At the MS1 level, Co2Nb3NiSi3 (P3m1) shows a DOS within ~0.2 eV of EF of 0.339 states/eV per atom. According to rVV10, Nb3S4Se4Ti (P3m1) has an electron spin polarization in an energy window around EF of -8.88 %, a Voigt–Reuss–Hill shear modulus of 19.38 GPa, an aggregate Young's modulus Y (VRH) of 50.79 GPa, a C11 of 139.5 GPa, a C12 of 46.04 GPa and a C13 of 12.96 GPa. At the MACE-MPA-0 (machine-learned potential) level, Cd5SnSTeSe4 (Cm) shows a volume per atom of 25.1 Å³ per atom. At the MACE-MPA-0 (machine-learned potential) level, CoPdPt2 (P4/mmm) shows a lowest ω_opt(Γ) (< 0 if imaginary) of 78.43 cm⁻¹. At the PET-OMat-S (machine-learned potential) level, Sr2NiPt3Si4 (P-4m2) shows a C44 of 49.05 GPa, a νH of 0.356, a polycrystalline P-wave velocity of 4.306 km s⁻¹, a speed of sound (shear waves, polycrystal) of 2.034 km s⁻¹ and a Debye temperature (elastic) of 259.0 K. According to DFT (PBEsol), Ba3CoCu2La6 (P-31m) (P-31m-ordered, unlike-pair fraction 33%) has an E_form of 0.07 eV atom⁻¹. At the DFT (PBEsol) level, Al5N3PAs (Imm2) (+1% biaxial strain in the (010) plane) shows a volume per atom of 14.2 Å³ per atom. According to DFT (PBEsol), Pb3Hg3S4Te2 (P3m1) has a volume per atom of 33.2 Å³ per atom. According to DFT-LDA, Co3CuAl4 (P3m1) has a total magnetic moment per atom of 0.39 Bohr magnetons per atom. At the DFT (PBEsol) level, AuNiPt2Sc4 (R-3m) shows a DOS within ~0.2 eV of EF of 0.663 states/eV per atom. According to DFT (PBE), Mn5Rh3Y2 (Cmc21) has an a-axis length of 4.129 Å, a lattice parameter b of 24.07 Å and a lattice parameter c of 6.840 Å. According to TPSS, gamma-CMo has a calculated VBM–CBM gap of 0.00 eV. Experimentally, CMo (phase not stated) has a band gap of 0 eV (a metal, no gap). According to r2SCAN meta-GGA, MoNi2Ru3 (Amm2) (+2% strain applied along the [100] axis) has a d_max from Mo to its first coordination shell of 2.726 Å and a mean ε_trans of -0.502 %. According to HSE06 hybrid DFT, F3V (Pm-3m) (90° spin-spiral state) has a total magnetic moment per atom of 0.00 Bohr magnetons per atom. According to DFT (PBEsol), Ga2GdLaNi4 (P-6m2) has a ρ_calc of 8.232 g/cm3, an average nearest-neighbor distance ⟨dNN⟩ of 2.513 Å, an a-axis length of 4.131 Å, a lattice parameter c of 9.151 Å and a mean Gd-site bond distance (CN = 14) of 3.037 Å. According to r2SCAN meta-GGA, Zr2Ir2Cu (C2/c) (remark: doubtful) has an a-axis length of 9.620 Å, a lattice parameter b of 5.355 Å and a lattice parameter c of 6.957 Å. At the r2SCAN meta-GGA level, Ga4HgInSe8 (P-42m) shows a DOS within ~0.4 eV of EF of 0.277 states/eV per atom. According to SevenNet-l3i5 (machine-learned potential), AgAuO4Sr2 (C2/m) has a lowest ω_opt(Γ) (< 0 if imaginary) of 66.44 cm⁻¹. At the r2SCAN meta-GGA level, F3In (R-3c) (under biaxial strain of -3% in the (0001) plane) (remark: doubtful: the pseudopotential, basis or grid may have caused an error) shows a total energy per atom referenced to zero strain of 3.571 meV per atom and an average in-plane stress (tensile positive) of -0.881 GPa. According to r2SCAN meta-GGA, CaGaIrSn (Cmc21) (under 1 GPa) has an a-axis length of 4.270 Å, a lattice parameter b of 10.54 Å, a lattice parameter c of 7.244 Å, a ρ_calc of 8.573 g/cm3, an average nearest-neighbor distance ⟨dNN⟩ of 2.715 Å and a shortest center-to-vertex distance in the Ga coordination polyhedron of 2.605 Å. At the r²SCAN+rVV10 level, weberite-type La3TaO7 (Cmcm) (remark: doubtful: it includes the strain energy of another functional's geometry) shows an E_form of -3.75 eV atom⁻¹. At the BLYP level, As2Sb2TiZr3 (P3m1) (P3m1-ordered, unlike-pair fraction 20%) shows a calculated VBM–CBM gap of 0.00 eV. According to r²SCAN+D3(BJ), Al2Mg2S2Se3 (P-3m1) has an E_form of -1.35 eV atom⁻¹. At the r²SCAN+SOC level, Se2Te4Ti2Zr (P3m1) (under biaxial strain of +0.8% in the (0001) plane) shows a calculated VBM–CBM gap of 0.00 eV.